| formula | space group | case | theory | bulk modulus K [GPa] |
|---|---|---|---|---|
| Li6AsBi | P-6m2, no. 187 | - | r²SCAN | 31 |
| KIrSe2 | P-3m1, no. 164 | constrained to the KIrS2 lattice | SevenNet-0 (machine-learned potential) | 83 |